{"formula": "ordered Sn0.5Si0.125Ge0.375", "sg": "P3m1, no. 156", "case": "(0001) biaxial strain, ε = +1.5%", "xc": "GFN1-xTB (tight binding)", "E(ε) − E(0) [meV/atom]": 3.759, "average in-plane normal stress (+ tensile, − compressive) [GPa]": 1.343}
{"formula": "rhombohedral barium titanium oxide", "case": "(0001) biaxial strain, ε = +3%", "xc": "PBEsol", "E(ε) − E(0) [meV/atom]": 20.36, "average in-plane normal stress (+ tensile, − compressive) [GPa]": 8.118}
{"formula": "2H-gallium antimonide", "case": "under uniaxial strain of +1.2% in the [11-20] direction", "xc": "PBEsol", "E(ε) − E(0) [meV/atom]": 0.877, "applied uniaxial stress (σ > 0 for tension) [GPa]": 0.920}
{"formula": "MoSeTe", "case": "2D sheet, uniaxial strain of -1.5% parallel to the shortest primitive vector", "xc": "Stillinger-Weber (force field)", "E(ε) − E(0) [meV/atom]": 2.167, "uniaxial membrane stress (negative in compression) [N/m]": -1.363}
{"formula": "W2MoO9", "sg": "Cmmm", "case": "+1.6% biaxial strain in the (001) plane", "xc": "PBEsol", "E(ε) − E(0) [meV/atom]": 10.12, "average in-plane normal stress (+ tensile, − compressive) [GPa]": 6.936}
{"formula": "ordered In0.2Ga0.6Al0.2N", "sg": "Cm, no. 8", "case": "uniaxial [100] strain of +3%, laterally clamped", "xc": "GFN1-xTB (tight binding)", "E(ε) − E(0) [meV/atom]": 6.236, "applied uniaxial stress (σ > 0 for tension) [GPa]": 4.788}
{"formula": "ZrTiNbN3", "sg": "P3m1, no. 156", "case": "+3.6% [11-20]/[0001] shear strain", "xc": "PET-OMat-S (machine-learned potential)", "E(ε) − E(0) [meV/atom]": 7.505, "shear component of the stress tensor [GPa]": 6.105}
{"formula": "Zn2PCl", "sg": "P3m1, no. 156", "case": "(0001) biaxial strain, ε = +3%", "xc": "PBE+D3(BJ)", "E(ε) − E(0) [meV/atom]": 15.93, "average in-plane normal stress (+ tensile, − compressive) [GPa]": 3.599}
{"formula": "W2Mo", "sg": "P-3m1", "case": "+1.5% biaxial strain in the (0001) plane, other dimensions held", "xc": "EAM (force field)", "E(ε) − E(0) [meV/atom]": 14.59, "average in-plane normal stress (+ tensile, − compressive) [GPa]": 9.501}
{"formula": "ordered Sn0.25Ge0.5Si0.25", "sg": "Cm, no. 8", "case": "uniaxial [100] strain of +3%, laterally clamped", "xc": "PBE", "E(ε) − E(0) [meV/atom]": 8.198, "applied uniaxial stress (σ > 0 for tension) [GPa]": 3.340}
{"formula": "CuAu-ordered In0.5Ga0.5Sb", "case": "+1.8% [100]/[001] shear strain", "xc": "MACE-MPA-0 (machine-learned potential)", "E(ε) − E(0) [meV/atom]": 0.973, "shear component of the stress tensor [GPa]": 0.527}
{"formula": "Li3TlTe3", "sg": "Pm-3m, no. 221", "case": "+1% (111) biaxial strain, out-of-plane dimension fixed", "xc": "MACE-MPA-0 (machine-learned potential)", "E(ε) − E(0) [meV/atom]": 1.234, "average in-plane normal stress (+ tensile, − compressive) [GPa]": 0.607}
{"formula": "manganese(II) selenide", "sg": "Cmc2_1, no. 36", "case": "under uniaxial strain of -2% in the [010] direction", "xc": "MACE-MPA-0+D3(BJ) (machine-learned potential)", "remark": "doubtful", "E(ε) − E(0) [meV/atom]": 0.930, "applied uniaxial stress (σ > 0 for tension) [GPa]": -0.562}
{"formula": "Ti2N2O", "sg": "Cmc2_1, no. 36", "case": "under uniaxial strain of -2% in the [001] direction", "xc": "SevenNet-0 (machine-learned potential)", "E(ε) − E(0) [meV/atom]": 1.141, "applied uniaxial stress (σ > 0 for tension) [GPa]": -1.060}
{"formula": "CdB2HfO6", "sg": "R-3, no. 148", "case": "+2.4% (0001) biaxial strain, out-of-plane dimension fixed", "xc": "PBEsol", "E(ε) − E(0) [meV/atom]": 14.28, "average in-plane normal stress (+ tensile, − compressive) [GPa]": 8.758}
{"formula": "Pb6SeTe5", "sg": "P-3m1", "case": "+1% uniaxial strain along [11-20]", "xc": "r2SCAN", "E(ε) − E(0) [meV/atom]": 0.515, "applied uniaxial stress (σ > 0 for tension) [GPa]": 0.495}